DFT results

With DFT (LDA), we obtain for P21/c Hf0.5Zr0.5O2 with 37.5% of the cations replaced by Sn (σ = 0, single SQS configuration, Sn12Hf10Zr10O64) (remark: not checked against measurements; the monoclinic phase is strongly distorted) a pseudocubic lattice parameter, shortest axis of 5.034 Å, a second-longest pseudocubic lattice parameter of 5.098 Å and a longest pseudocubic lattice parameter of 5.373 Å.
With DFT (r2SCAN), we obtain for tetragonal (P42/nmc) HfO2 with Zr on 75% of the cation sites, with the dopants filling adjacent cation planes in turn, normal to the polar phase's c axis (stress-free, Zr24Hf8O64 cell) a pseudocubic lattice parameter, shortest axis of 5.084 Å, a second-longest pseudocubic lattice parameter of 5.084 Å and a longest pseudocubic lattice parameter of 5.220 Å.
With DFT-PBEsol, we obtain for P21/c HfO2 with 6.25% of the cations replaced by Si (ε_xx = ε_yy = -2% referred to the polar phase's (001) plane, this phase's own lowest-energy orientation, one SQS realization, Hf30Si2O64) (remark: not checked against measurements) a pseudocubic lattice parameter, shortest axis of 4.888 Å, a second-longest pseudocubic lattice parameter of 5.159 Å and a longest pseudocubic lattice parameter of 5.316 Å.
With DFT (r2SCAN), we obtain for tetragonal P42/nmc Hf0.5Zr0.5O2 (ε_xx = ε_yy = -1% referred to the polar phase's (001) plane, this phase's own lowest-energy orientation, one SQS realization, Hf16Zr16O64) (remark: not checked against measurements) a pseudocubic lattice parameter, shortest axis of 5.000 Å, a second-longest pseudocubic lattice parameter of 5.096 Å and a longest pseudocubic lattice parameter of 5.214 Å.
With DFT (r2SCAN), we obtain for tetragonal (P42/nmc) Hf0.5Zr0.5O2 with Si on 6.25% of the cation sites (clamped to the polar phase's (111) plane at 0% biaxial strain, in its own lowest orientation, one quasi-random Hf15Zr15Si2O64 cell) (remark: not checked against measurements; the tetragonal cell is distorted, and is tetragonal only on average) a pseudocubic lattice parameter, shortest axis of 5.052 Å, a second-longest pseudocubic lattice parameter of 5.080 Å and a longest pseudocubic lattice parameter of 5.269 Å.
Calculations on P42/nmc-phase ZrO2 whose cation sites are 6.25% Al and whose O sites are 1.56% vacant, the vacancies compensating the dopant (ε_xx = ε_yy = -3% referred to the polar phase's (111) plane, this phase's own lowest-energy orientation, one SQS realization, Zr30Al2O63) with DFT (LDA) (remark: not checked against measurements) yield a pseudocubic lattice parameter, shortest axis of 5.000 Å, a second-longest pseudocubic lattice parameter of 5.009 Å and a longest pseudocubic lattice parameter of 5.127 Å.
With DFT (r2SCAN), we obtain for O-deficient Y-doped monoclinic Hf0.5Zr0.5O2 (P21/c), 6.25% of cations replaced by Y, 1.56% of O sites vacant to balance the dopant and 3.12% more vacant and uncompensated (σ = 0, single SQS configuration, Hf15Zr15Y2O61) (remark: not checked against measurements; an electronic state is unsure) a pseudocubic lattice parameter, shortest axis of 5.160 Å, a second-longest pseudocubic lattice parameter of 5.207 Å and a longest pseudocubic lattice parameter of 5.326 Å.
With DFT (r2SCAN), we obtain for monoclinic (P21/c) ZrO2 with Ti on 6.25% of the cation sites (clamped to the polar phase's (001) plane at +1% biaxial strain, in its own lowest orientation, one quasi-random Zr30Ti2O64 cell) (remark: not checked against measurements) a pseudocubic lattice parameter, shortest axis of 5.103 Å, a second-longest pseudocubic lattice parameter of 5.248 Å and a longest pseudocubic lattice parameter of 5.341 Å.
With DFT (r2SCAN), we obtain for orthorhombic antipolar HfO2 (space group No. 61, Pbca) containing magnesium on 6.25% of its cation sites and charge-balancing oxygen vacancies on 3.12% of its O sites (σ = 0, single SQS configuration, Hf30Mg2O62) (remark: not checked against measurements) a pseudocubic lattice parameter, shortest axis of 5.011 Å, a second-longest pseudocubic lattice parameter of 5.074 Å and a longest pseudocubic lattice parameter of 5.204 Å.
With DFT (r2SCAN), we obtain for P42/nmc-phase ZrO2 whose cation sites are 3.12% Mg and whose O sites are 1.56% vacant, the vacancies compensating the dopant (ε_xx = ε_yy = 0% referred to the polar phase's (001) plane, this phase's own lowest-energy orientation, one SQS realization, Zr31MgO63) (remark: not checked against measurements) a pseudocubic lattice parameter, shortest axis of 5.070 Å, a second-longest pseudocubic lattice parameter of 5.089 Å and a longest pseudocubic lattice parameter of 5.277 Å.
Calculations on monoclinic (P21/c) ZrO2 with La on 6.25% of the cation sites and H on 3.12% of the anion sites (stress-free, one quasi-random Zr30La2O62H2 cell) with DFT-PBEsol (remark: not checked against measurements) yield a pseudocubic lattice parameter, shortest axis of 5.157 Å, a second-longest pseudocubic lattice parameter of 5.238 Å and a longest pseudocubic lattice parameter of 5.309 Å.
Calculations on tetragonal (P42/nmc) Hf0.5Zr0.5O2 with Ti on 6.25% of the cation sites (clamped to the polar phase's (001) plane at -1% biaxial strain, in its own lowest orientation, one quasi-random Hf15Zr15Ti2O64 cell) with r2SCAN+rVV10 (remark: not checked against measurements) yield a pseudocubic lattice parameter, shortest axis of 4.968 Å, a second-longest pseudocubic lattice parameter of 5.089 Å and a longest pseudocubic lattice parameter of 5.190 Å.
Calculations on P42/nmc-phase ZrO2 whose cation sites are 3.12% Ba and whose O sites are 1.56% vacant, the vacancies compensating the dopant (ε_xx = ε_yy = -1% referred to the polar phase's (111) plane, this phase's own lowest-energy orientation, one SQS realization, Zr31BaO63) with DFT (LDA) (remark: not checked against measurements) yield a pseudocubic lattice parameter, shortest axis of 5.049 Å, a second-longest pseudocubic lattice parameter of 5.054 Å and a longest pseudocubic lattice parameter of 5.131 Å.
With DFT-PBEsol, we obtain for P42/nmc-phase ZrO2 whose cation sites are 6.25% Gd and whose O sites are 1.56% vacant, the vacancies compensating the dopant (ε_xx = ε_yy = -1% referred to the polar phase's (001) plane, this phase's own lowest-energy orientation, one SQS realization, Zr30Gd2O63) (remark: not checked against measurements) a pseudocubic lattice parameter, shortest axis of 5.026 Å, a second-longest pseudocubic lattice parameter of 5.107 Å and a longest pseudocubic lattice parameter of 5.210 Å.
Calculations on m-HfO2 (space group P21/c) with substitutional Y at 12.5% and Ti at 6.25% of cation sites plus charge-compensating vacancies at 3.12% of O sites (σ = 0, single SQS configuration, Hf26Y4Ti2O62) with r2SCAN+rVV10 (remark: not checked against measurements) yield a pseudocubic lattice parameter, shortest axis of 5.136 Å, a second-longest pseudocubic lattice parameter of 5.204 Å and a longest pseudocubic lattice parameter of 5.258 Å.
With DFT-PBEsol, we obtain for antipolar orthorhombic (Pbca) ZrO2 with Ce on 12.5% of the cation sites, with the dopants filling adjacent cation planes in turn, normal to the polar phase's c axis (Zr28Ce4O64 supercell, zero stress) a pseudocubic lattice parameter, shortest axis of 5.082 Å, a second-longest pseudocubic lattice parameter of 5.123 Å and a longest pseudocubic lattice parameter of 5.278 Å.
With DFT (r2SCAN), we obtain for O-deficient, Gd-doped monoclinic Hf0.5Zr0.5O2 (P21/c), 6.25% of cation sites holding Gd and 1.56% of O sites empty for charge neutrality (ε_xx = ε_yy = 0% referred to the polar phase's (001) plane, this phase's own lowest-energy orientation, one SQS realization, Hf15Zr15Gd2O63) (remark: not checked against measurements) a pseudocubic lattice parameter, shortest axis of 5.070 Å, a second-longest pseudocubic lattice parameter of 5.284 Å and a longest pseudocubic lattice parameter of 5.329 Å.
With DFT (LDA), we obtain for P42/nmc-phase ZrO2 whose cation sites are 3.12% Ca and whose O sites are 1.56% vacant, the vacancies compensating the dopant (ε_xx = ε_yy = -2% referred to the polar phase's (111) plane, this phase's own lowest-energy orientation, one SQS realization, Zr31CaO63) (remark: not checked against measurements) a pseudocubic lattice parameter, shortest axis of 5.022 Å, a second-longest pseudocubic lattice parameter of 5.023 Å and a longest pseudocubic lattice parameter of 5.101 Å.
Calculations on P21/c HfO2 with 6.25% of the cations replaced by Ce (ε_xx = ε_yy = +2% referred to the polar phase's (001) plane, this phase's own lowest-energy orientation, one SQS realization, Hf30Ce2O64) with DFT (LDA) (remark: not checked against measurements) yield a pseudocubic lattice parameter, shortest axis of 5.100 Å, a second-longest pseudocubic lattice parameter of 5.106 Å and a longest pseudocubic lattice parameter of 5.304 Å.
Calculations on the nonpolar Pbcn phase of HfO2 with 3.12% cation-site Al and 1.56% anion-site F substitution (σ = 0, single SQS configuration, Hf31AlO63F) with DFT (LDA) (remark: not checked against measurements) yield a pseudocubic lattice parameter, shortest axis of 4.872 Å, a second-longest pseudocubic lattice parameter of 5.132 Å and a longest pseudocubic lattice parameter of 5.629 Å.
With DFT-PBEsol, we obtain for P42/nmc-phase ZrO2 whose cation sites are 12.5% La and whose O sites are 3.12% vacant, the vacancies compensating the dopant (ε_xx = ε_yy = -2% referred to the polar phase's (111) plane, this phase's own lowest-energy orientation, one SQS realization, Zr28La4O62) (remark: not checked against measurements; the tetragonal cell is distorted, and is tetragonal only on average) a pseudocubic lattice parameter, shortest axis of 5.124 Å, a second-longest pseudocubic lattice parameter of 5.138 Å and a longest pseudocubic lattice parameter of 5.215 Å.
With DFT (LDA), we obtain for t-phase ZrO2 (space group P42/nmc) with 6.25 cation% Ce (ε_xx = ε_yy = -3% referred to the polar phase's (111) plane, this phase's own lowest-energy orientation, one SQS realization, Zr30Ce2O64) (remark: not checked against measurements; the tetragonal cell is distorted, and is tetragonal only on average) a pseudocubic lattice parameter, shortest axis of 5.067 Å, a second-longest pseudocubic lattice parameter of 5.087 Å and a longest pseudocubic lattice parameter of 5.179 Å.
Calculations on m-HfO2 (space group P21/c) with substitutional La at 6.25% and Ce at 3.12% of cation sites plus charge-compensating vacancies at 1.56% of O sites (σ = 0, single SQS configuration, Hf29La2CeO63) with DFT (LDA) (remark: not checked against measurements) yield a pseudocubic lattice parameter, shortest axis of 5.086 Å, a second-longest pseudocubic lattice parameter of 5.187 Å and a longest pseudocubic lattice parameter of 5.224 Å.
Calculations on orthorhombic antipolar Hf0.5Zr0.5O2 (space group No. 61, Pbca) containing barium on 3.12% of its cation sites and charge-balancing oxygen vacancies on 1.56% of its O sites (σ = 0, single SQS configuration, Zr16Hf15BaO63) with DFT (r2SCAN) (remark: not checked against measurements) yield a pseudocubic lattice parameter, shortest axis of 5.032 Å, a second-longest pseudocubic lattice parameter of 5.115 Å and a longest pseudocubic lattice parameter of 5.275 Å.
With DFT (r2SCAN), we obtain for m-phase ZrO2 (P21/c), uncompensated V_O site fraction 3.12% (in-plane lattice fixed to that of the (001)-oriented polar phase under 0% biaxial strain, own lowest-energy orientation, Zr32O62 supercell) (remark: not checked against measurements) a pseudocubic lattice parameter, shortest axis of 5.074 Å, a second-longest pseudocubic lattice parameter of 5.282 Å and a longest pseudocubic lattice parameter of 5.298 Å.
Calculations on the tetragonal polymorph of ZrO2 (P42/nmc) with 12.5% of its cation sites taken by Ga and 12.5% by Nb (σ = 0, single SQS configuration, Zr24Ga4Nb4O64) with DFT (LDA) (remark: not checked against measurements; the tetragonal cell is distorted, and is tetragonal only on average) yield a pseudocubic lattice parameter, shortest axis of 4.991 Å, a second-longest pseudocubic lattice parameter of 4.993 Å and a longest pseudocubic lattice parameter of 5.157 Å.
Calculations on antipolar orthorhombic (Pbca) Hf0.5Zr0.5O2 with Y on 6.25% of the cation sites and compensating vacancies on 1.56% of the O sites (clamped to the polar phase's (111) plane at -2% biaxial strain, in its own lowest orientation, one quasi-random Hf15Zr15Y2O63 cell) with r2SCAN+rVV10 (remark: not checked against measurements) yield a pseudocubic lattice parameter, shortest axis of 4.994 Å, a second-longest pseudocubic lattice parameter of 5.059 Å and a longest pseudocubic lattice parameter of 5.214 Å.
Calculations on vacancy-compensated antipolar Pbca-HfO2 (6.25 cation% Gd, 3.12 cation% Ti, 1.56% of O sites vacant) (σ = 0, single SQS configuration, Hf29Gd2TiO63) with r2SCAN+rVV10 (remark: not checked against measurements) yield a pseudocubic lattice parameter, shortest axis of 5.025 Å, a second-longest pseudocubic lattice parameter of 5.056 Å and a longest pseudocubic lattice parameter of 5.234 Å.
Calculations on monoclinic (P21/c) HfO2 with Ca on 6.25% of the cation sites and compensating vacancies on 3.12% of the O sites (clamped to the polar phase's (001) plane at +2% biaxial strain, in its own lowest orientation, one quasi-random Hf30Ca2O62 cell) with DFT (r2SCAN) (remark: not checked against measurements) yield a pseudocubic lattice parameter, shortest axis of 5.135 Å, a second-longest pseudocubic lattice parameter of 5.149 Å and a longest pseudocubic lattice parameter of 5.362 Å.
With DFT (LDA), we obtain for t-phase (P42/nmc) HfO2 containing 6.25 at.% Y on a cation basis and compensating V_O on 1.56% of the O sites, with Y successively filling adjacent cation planes parallel to (001) of the polar phase (Hf30Y2O63 supercell, zero stress) (remark: not checked against measurements) a pseudocubic lattice parameter, shortest axis of 5.020 Å, a second-longest pseudocubic lattice parameter of 5.029 Å and a longest pseudocubic lattice parameter of 5.082 Å.
Calculations on orthorhombic antipolar Hf0.5Zr0.5O2 (space group No. 61, Pbca) containing lanthanum on 6.25% of its cation sites and charge-balancing oxygen vacancies on 1.56% of its O sites (ε_xx = ε_yy = -3% referred to the polar phase's (111) plane, this phase's own lowest-energy orientation, one SQS realization, Hf15Zr15La2O63) with DFT (LDA) (remark: not checked against measurements) yield a pseudocubic lattice parameter, shortest axis of 4.942 Å, a second-longest pseudocubic lattice parameter of 4.997 Å and a longest pseudocubic lattice parameter of 5.166 Å.
Calculations on Hf0.75Zr0.25O2 in the antipolar orthorhombic Pbca structure with a non-compensated O vacancy content of 4.69% (per O site) (σ = 0, single SQS configuration, Hf24Zr8O61) with DFT-PBEsol (remark: not checked against measurements) yield a pseudocubic lattice parameter, shortest axis of 4.998 Å, a second-longest pseudocubic lattice parameter of 5.030 Å and a longest pseudocubic lattice parameter of 5.221 Å.